- bare (110) face of NiAl, I atom (bonded to Si; one of 3 alike) of intact adsorbed SiI4, adsorbed at a surface density of 1.08 × 10¹⁴ per cm²: r2SCAN+rVV10 (remark: at best metastable, as a reacted form is lower) bond length d(I-Si) 2.45 Å, height above the topmost non-hydrogen atom of the adsorbate-free surface 3.7 Å
- bare a-InGaZnO4, I atom (bonded to Si, and to Ga of the surface) of intact adsorbed SiH2I2, adsorbed at a surface density of 0.86 × 10¹⁴ per cm²: r2SCAN+rVV10 (remark: one small patch, and a learned potential made the glass; at best metastable, as a reacted form is lower) bond length d(I-Si) 2.68 Å, distance from adsorbate I to the bonded surface Ga atom 2.87 Å, height above the topmost non-hydrogen atom of the adsorbate-free surface -0.3 Å